Q: What does r2SCAN+rVV10 give for cadmium indium selenide (Cd2In2Se5) (space group R3m, #160)?
A: The formation energy from the elements is -0.68 eV per atom.

Q: What does r2SCAN0 give for CdPd7BrF15 (space group R3, #146)?
A: The average volume per atom is 13.3 Å3/atom.

Task: estimate the r²SCAN result for CaCeHfPN5 (space group Fmmm, #69).
Answer: formation energy from the elements -1.40 eV per atom

Task: estimate the r²SCAN result for cesium iridium platinum germanide (Cs2Ir2PtGe3) (space group Cmcm, #63).
Answer: volumetric mass density 8.35 g/cm^3, energy above the convex hull of competing phases 54 meV atom⁻¹, cohesive energy 4.46 eV per atom and D(EF) 0.18 per eV per atom

Task: estimate the r2SCAN+rVV10 result for strontium tantalum selenide (SrTa2Se4) (space group Pbcm, #57).
Answer: formation energy from the elements -1.30 eV per atom

Q: What does r2SCAN+rVV10 give for ordered Ge0.2Si0.8 (space group P41212, #92)?
A: The bulk modulus B0 is 90 GPa.

Task: estimate the r²SCAN result for tantalum molybdenum carbide (Ta5Mo2C5) (space group I4/mmm, #139).
Answer: volumetric mass density 13.36 g/cm^3, energy above the convex hull of competing phases -7 meV atom⁻¹, cohesive energy 8.02 eV per atom and D(EF) 0.51 per eV per atom

Task: estimate the r2SCAN+U result for the (010) surface of palladium vanadium oxide (PdV2O6) (space group P-1, #2) (on: cation).
Answer: adsorption energy for H2O bound to a cationic metal or metalloid centre -0.97 eV, adsorption energy for NH3 bound to a cationic metal or metalloid centre -1.22 eV and adsorption energy difference (H2O minus NH3) at a metal or metalloid cation site 0.24 eV

Q: What does PET-MAD, on structures that it relaxed and DFT didn't give for the (100) surface of rhodium iridium selenide (Rh5IrSe8) (space group P2/m, #10) (remark: on the Rh2IrSe4 side of (100))?
A: The dissociative adsorption barrier of gas-phase H2 (MLIP, on MLIP-relaxed structures) is 0.00 eV.

When ZnS0.5Te0.5 (alloy) is measured, the band gap is 2.36 eV.
Task: estimate the an optimally tuned hybrid with spin-orbit coupling result for Zn2TeS (space group I-42d).
Answer: computed E_gap 2.86 eV

Task: estimate the r2SCAN+rVV10 result for iridium bismuth antimonide (Ir2BiSb5) (space group C2/m, #12).
Answer: volumetric mass density 9.74 g/cm^3, energy above the convex hull of competing phases 34 meV atom⁻¹ and cohesive energy 4.29 eV per atom

Task: estimate the r2SCAN+rVV10 result for Cs2As6Te (space group Cm, #8).
Answer: formation energy from the elements -0.33 eV per atom

Q: What does r2SCAN+rVV10 give for ZnPo (space group F-43m, #216)?
A: The computed minimum direct band gap is 0.17 eV.

Task: estimate the r2SCAN+D4 result for the (001) surface of Ti3SeS (space group P4/nmm, #129).
Answer: WF 4.26 eV

Q: What does r²SCAN give for Ni8PdPt3Ir4O32 (space group Pmm2, #25)?
A: The formation energy from the elements is -0.83 eV per atom.

Q: What does r²SCAN give for ordered ScGa0.5Al0.5O3 (space group P21/c, #14)?
A: The electronic dielectric constant is 4.29, the min. optical phonon freq. (Γ point) is 123 cm⁻¹ and the top of the phonon spectrum at Γ with the LO–TO correction applied is 781 cm⁻¹.

Task: estimate the r²SCAN result for the (103) surface of neodymium nickel germanide (NdNi2Ge2) (space group I4/mmm, #139) (NM calculation).
Answer: WF 4.03 eV

Q: What does r²SCAN give for magnesium hafnium boride (Mg2Hf5B8) (space group P-3m1, #164)?
A: The magnetic moment per atom is 0.00 μ_B/atom.

Task: estimate the r²SCAN result for NaSc2Ti4Nb4N11 (space group P-3m1).
Answer: volumetric mass density 5.99 g/cm^3, energy above the convex hull of competing phases 2 meV atom⁻¹ and cohesive energy 6.52 eV per atom

Q: What does r2SCAN+U give for Ba16CuV7F48 (space group P-1) (remark: the magnetic order is undecided)?
A: The largest atomic magnetic moment is 2.21 μ_B, the magnetisation μ0M is 0.08 T, the Fermi-level spin polarization magnitude is 74 % and the ferromagnetic stabilization energy relative to the lowest competing magnetic order is 0.0 meV per magnetic atom.

Task: estimate the r²SCAN result for Zr2GeO6 (space group I41/a, #88).
Answer: average volume per atom 10.8 Å3/atom

Q: What does r²SCAN give for Pt4As8H (space group P1, #1) (NM calculation)?
A: The volumetric mass density is 10.12 g/cm^3, the cohesive energy is 4.11 eV per atom and the D(EF) is 0.329 per eV per atom.

Task: estimate the r²SCAN result for calcium magnesium tin fluoride (Ca4MgSn5F30) (space group P-1, #2).
Answer: DOS effective mass of electrons mde 0.75 m_e, DOS effective mass md* for holes 20.54 m_e, minimum interband spacing to the next-higher band over near-edge electron states 0.88 eV, lightest principal electron mass 0.74 m_e, heaviest principal electron mass 0.78 m_e and energy of the lowest opposite-spin conduction state above the conduction band minimum 0.00 eV

Task: estimate the r²SCAN result for HfAs2O7 (space group P21, #4).
Answer: average volume per atom 16.2 Å3/atom